DFT results

bixbyite Sc2O3
functional: r2SCAN
energy of formation: -3.9 eV/atom
experimental value: formation enthalpy -1906.7 kJ/mol, or -3.9523 eV/atom (298 K)

intermetallic YPd5Bi2 (I4/mmm, tetragonal)
functional: r2SCAN
energy of formation: -0.5 eV/atom

Sr7PtSn8O24 (strontium platinum tin oxide) (P4mm, tetragonal)
functional: r2SCANh
energy of formation: -2.3 eV/atom

GeAs2Te4 (P63mc, hexagonal)
functional: rev-vdW-DF2
energy of formation: 0.0 eV/atom

Cu3Hg2Al3Te8 (P-4)
functional: r2SCAN
energy of formation: -0.4 eV/atom

PbNd3Sb4Se4S8 (P1, triclinic)
functional: r2SCAN+rVV10
energy of formation: -1.1 eV/atom

delafossite AgAlO2 (R-3m)
functional: HSE06
energy of formation: -2.0 eV/atom

RbCu3Te2 (rubidium copper telluride) (P-3m1, trigonal)
functional: r2SCAN
energy of formation: -0.3 eV/atom

Zr2Se (zirconium selenide) (P4/nmm, tetragonal)
functional: r2SCAN+rVV10
energy of formation: -1.0 eV/atom

AgGePH3Br3 (Pc, monoclinic)
functional: HSE06
energy of formation: -0.4 eV/atom

Mn2Fe7Si3 (manganese iron silicide) (P21/m, monoclinic)
functional: r2SCAN
energy of formation: -0.2 eV/atom

Sr4AcAsSe4 (P21/m, monoclinic)
functional: r2SCAN+rVV10
energy of formation: -2.2 eV/atom

Mg3HgSe4 (magnesium mercury selenide) (I-42m, tetragonal)
functional: r2SCAN+rVV10
energy of formation: -1.1 eV/atom

Al2S3 (P-3m1)
functional: vdW-DF3-opt2
energy of formation: -1.1 eV/atom
experimental value: Al2S3 (P61): formation enthalpy -724 kJ/mol, or -1.501 eV/atom (single crystal, 298 K)

LiNbO3-type ZnGeO3
functional: r2SCAN
energy of formation: -1.7 eV/atom

PbCdBr4 (lead cadmium bromide) (I41/a, tetragonal)
functional: optB86b-vdW
energy of formation: -0.9 eV/atom

HfSn2O4 (hafnium tin oxide) (P42/mbc, tetragonal)
functional: r2SCAN
energy of formation: -2.4 eV/atom

As2O5 (C2/c, monoclinic)
functional: r2SCAN+rVV10
energy of formation: -1.2 eV/atom
experimental value: As2O5 (P212121): formation enthalpy -915.9 kJ/mol (298 K)

NaMgAuSnO4 (P21/c, monoclinic)
functional: r2SCAN
energy of formation: -1.8 eV/atom

BaLaZr3Os2SnS (P4/nmm, tetragonal)
functional: r2SCAN
energy of formation: -1.0 eV/atom

AuBSe2 (I-42d, tetragonal)
functional: HSE06+D3
energy of formation: 0.0 eV/atom

intermetallic NaPd3 (P63/mmc, hexagonal)
functional: r2SCAN
energy of formation: 0.0 eV/atom

rock-salt TiN (Fm-3m)
functional: LDA
energy of formation: -2.1 eV/atom
experimental value: formation enthalpy -336.4 kJ/mol (cubic, 298 K)

LiSrLa3ZnSb2O12 (R3, rhombohedral)
functional: r2SCAN
energy of formation: -2.7 eV/atom